Computed values

crystal & system & theory & remark & calculated change in the band gap (undoped host with as many electrons in jellium) [eV] & rise of the absorption edge (undoped host with as many electrons in jellium) [eV] & optical effective mass (undoped host with as many electrons in jellium) [m_e] & unscreened plasma energy (undoped host with as many electrons in jellium) [eV] \\
\hline
heavily F-doped ZnO (P6₃mc) at a doping level of 5.9×10²⁰ cm⁻³ (1.39% of O replaced) & without spin-orbit coupling, periodic arrangement of neutral dopant atoms, undoped bulk r2SCAN cell dimensions & LAK on r2SCAN geometries & the same calculation in HSE06 missed its lab check & -0.004 & 0.920 & 0.398 & 1.43 \\